The V_Ti–F complex in TiB₂ (titanium diboride) in P6/mmm (F coordinated by 1 B) was studied in PBEsol on rescaled r2SCAN geometries (remark: not checked against measurements), where its binding energy of interstitial fluorine to the vacancy excluding ZPE (positive for attraction) equals 3.18 eV and its zero-point-corrected vacancy binding energy E_bind of interstitial F (ZPE from r2SCAN, positive when binding is favorable) equals 3.21 eV.
Within RPBE on rescaled r2SCAN geometries, the V_Ti–F complex in TiTaN₂ in I4₁/amd (F next to 6 N, 2 Ta and 1 Ti) (remark: not checked against measurements; the real crystal is probably full of vacancies, unlike this ideal one) is found to have a binding energy of interstitial fluorine to the vacancy excluding ZPE (positive for attraction) of 1.43 eV and a zero-point-corrected vacancy binding energy E_bind of interstitial F (ZPE from r2SCAN, positive when binding is favorable) of 1.43 eV.